Calculated properties

Crystal	Space group	Functional	Bulk modulus B$_0$ [GPa]
hexagonal BaMg$_2$F$_6$	P6$_3$/mcm	DFT-r2SCAN	66